First-principles data

Within PBEsol+D3(BJ), Al$_{2}$PAs (Pmn2$_{1}$) is found to have an arithmetic mean of the Voigt and Reuss shear moduli of 42.43 GPa, a Hill-averaged Young's modulus of 108.9 GPa, a Poisson's ratio ν$_{H}$ in the Hill approximation of 0.283, a Vickers hardness (empirical model) of 6.407 GPa and a longitudinal sound velocity v$_{l}$ (polycrystalline) of 6.691 km s⁻¹. TiZrCa$_{2}$O$_{6}$ (P4mm) was studied in rigid-ion Morse (force field) (remark: doubtful: it relaxed to a cell whose proportions differ from the given one's by over 8%), where its arithmetic mean of the Voigt and Reuss shear moduli equals 82.58 GPa, its Hill-averaged Young's modulus equals 210.1 GPa, its Poisson's ratio ν$_{H}$ in the Hill approximation equals 0.272, its longitudinal sound velocity v$_{l}$ (polycrystalline) equals 8.018 km s⁻¹, its speed of sound (shear waves, polycrystal) equals 4.485 km s⁻¹ and its Debye temperature Θ$_{D}$ from the average sound velocity equals 636.2 K. Within PET-OMAD-S (machine-learned potential), Sn3SSeTe (Cm) is found to have an arithmetic mean of the Voigt and Reuss shear moduli of 17.07 GPa, a Hill-averaged Young's modulus of 44.00 GPa, a Poisson's ratio ν$_{H}$ in the Hill approximation of 0.289, a longitudinal sound velocity v$_{l}$ (polycrystalline) of 3.097 km s⁻¹, a speed of sound (shear waves, polycrystal) of 1.688 km s⁻¹ and a Debye temperature Θ$_{D}$ from the average sound velocity of 185.8 K. ordered CdS0.25Se0.25Te0.5 (R3m) was studied in Stillinger-Weber (force field), where its arithmetic mean of the Voigt and Reuss shear moduli equals 25.10 GPa, its Hill-averaged Young's modulus equals 64.15 GPa, its single-crystal elastic constant C11 equals 81.96 GPa, its single-crystal elastic constant C12 equals 31.10 GPa, its single-crystal elastic constant C13 equals 29.34 GPa and its single-crystal elastic constant C33 equals 90.27 GPa.